DFT results

* BaCuLaTe3 [Cmcm, No. 63], (130)-oriented surface: r2SCAN ionization potential 4.28 eV
* ilmenite-type ZnTiO3 [R-3], (0001) surface: r2SCAN ionization potential 6.59 eV